{"formula": "tetragonal intermetallic NiRh8", "sg": "I4/mmm", "xc": "r2SCAN", "V/N [Å³/atom]": 13.4}
{"formula": "tetragonal ordered In0.5Al0.5P", "sg": "P-4m2", "case": "Cd(In) defect", "xc": "r2SCAN, against HSE06's band edges", "defect acceptor level above the valence band edge [eV]": 0.14, "ionization energy of the deepest defect level, measured from the nearer band edge [eV]": 0.14}
{"formula": "cubic intermetallic MgNi3", "sg": "Pm-3m", "xc": "r2SCAN+rVV10", "compression modulus [GPa]": 156}
{"formula": "tetragonal Ac2SnTe (actinium tin telluride)", "sg": "I41/amd", "case": "(001) surface", "xc": "r2SCAN", "vacuum work function [eV]": 3.37}
{"formula": "trigonal MgNiSb2 (magnesium nickel antimonide)", "sg": "P-3m1", "case": "(10-10) surface, no spin", "xc": "r2SCAN", "γ_surf [J/m2]": 0.53}
{"formula": "monoclinic intermetallic Mg7Au2In", "sg": "C2/m", "xc": "r2SCAN", "compression modulus [GPa]": 54}
{"formula": "monoclinic zirconium tungstate (ZrW2O8)", "sg": "C2/c", "xc": "DD-r2SCANH with spin-orbit coupling", "DD-r²SCANH E_g(min. direct) − E_g(fundamental) [eV]": 0.02}
{"formula": "rhombohedral nickel(II) telluride (NiTe)", "sg": "R-3m", "xc": "optB86b-vdW", "magnetic moment [Bohr magnetons per atom]": 0.00}
{"formula": "orthorhombic intermetallic Mo3Pd13 (111) surface", "sg": "Amm2", "xc": "RPBE", "remark": "on the MoPd3 side of (111), next to Mo", "dissociation barrier of adsorbed H2 (RPBE) [eV]": 0.03, "E_TS for H2 dissociation in RPBE [eV]": -0.25}
{"formula": "LaLuO3", "sg": "Pnma", "xc": "r2SCAN+U ΔSCF", "Ce³⁺ Stokes shift [eV]": 0.48}
{"formula": "Pd5AuBi2", "sg": "Pmma", "xc": "r2SCAN", "V/N [Å³/atom]": 17.9}
{"formula": "LiVO(AsO4)", "sg": "P21/m", "xc": "r2SCAN+U", "ρ_calc [g/cc]": 3.67, "decomposition energy ΔE_d (compound minus competing phases) [meV/atom]": 34}
{"formula": "thio-LISICON Li4GeS4", "expt.": "band gap 4.13 eV (orthorhombic)", "xc": "HSE06", "calculated electronic band gap [eV]": 3.61}
{"formula": "chalcopyrite BeGeN2", "xc": "an optimally tuned hybrid (PBE-based)", "optimally tuned short-range exact-exchange fraction [%]": 25.1, "Wannier spread Ω of the orbital used for tuning [Å²]": 1.34}
{"formula": "monoclinic Sc5SiTe5 (001) surface", "sg": "C2/m", "xc": "r2SCAN", "γ_surf [J/m2]": 0.52}
{"formula": "tetragonal GdCo2Si2 (gadolinium cobalt silicide)", "sg": "I4/mmm", "xc": "r2SCAN", "V/N [Å³/atom]": 14.6}
{"formula": "BaGd2NiO5", "sg": "Immm", "case": "neutral Gd vacancy, Gd-rich", "xc": "r2SCAN", "formation enthalpy [eV]": 8.94}
{"formula": "tetragonal K2MgGeTe4", "sg": "I-42m", "xc": "vdW-DF-cx", "magnetic moment [Bohr magnetons per atom]": 0.00}
{"formula": "NiAs-type scandium monotelluride", "xc": "r2SCAN", "formation energy [eV atom⁻¹]": -1.34}
{"formula": "Zn3BeS4", "sg": "I-42m", "xc": "DD-r2SCANH with spin-orbit coupling", "calculated electronic band gap [eV]": 4.60}
{"formula": "tetragonal Sr4Ca11CrO16 (strontium calcium chromium oxide)", "sg": "I4/mmm", "xc": "r2SCAN0", "remark": "the magnetic order is undecided", "maximum local moment m_max [μB]": 3.32, "volume magnetization μ_0M [T]": 0.10}
{"formula": "orthorhombic NbGaGe (niobium gallium germanide)", "sg": "Fdd2", "case": "(010) surface", "xc": "r2SCAN", "γ_surf [J/m2]": 1.83}
{"formula": "AgHg2GaTe4", "sg": "I-42m", "xc": "r2SCAN+rVV10", "formation energy [eV atom⁻¹]": -0.23}
{"formula": "monoclinic intermetallic Y3NiRh (001) surface", "sg": "P21/m", "case": "no spin", "xc": "r2SCAN", "vacuum work function [eV]": 2.84}